At the HSE06 level, Cs2Pb2Cl3I3 (space group P-4m2) (external pressure of 1.5 GPa) shows a computed band gap of 2.46 eV.